Calculated properties

crystal & symmetry & functional & remark & electron band mass [m_0] \\
\hline
Cs2InSb & Amm2 & SCAN+rVV10 & doubtful: the gap is so narrow that the bands may be inverted & 0.83 \\
Zn₂SnSiAs₂P₂ & P1, triclinic & r²SCAN+D3(BJ)-ATM & - & 0.38 \\
Sn2Sb2STe4 & P-3m1 & LAK & - & 0.13 \\
CuAlGaS₃Br & Cm, monoclinic & r2SCAN & - & 0.25 \\
calcium titanium tin oxide (Ca₂TiSnO₆) & Fm3̄m, cubic & mBEEF & doubtful & 2.56 \\
sodium hydrogen selenide & P2₁/m, monoclinic & rSCAN & - & 0.30 \\
SnGeSi2O8 & Cmm2 & LDA & - & 0.32 \\
Ba2Al3GaTe8 & P-42m & PBEsol & - & 0.27 \\
Ba2InBiO6 & R-3 & TM & - & 0.48 \\
cesium rubidium lead chloride (CsRbPb₂Cl₆) & Pmn2₁, orthorhombic & r2SCAN & - & 0.85 \\
Al₂SeSH₂ & P1, triclinic & r²SCAN+D3(BJ) & doubtful & 0.74 \\
CsC₄N₃ & P1̄, triclinic & AM05 & - & 5.09 \\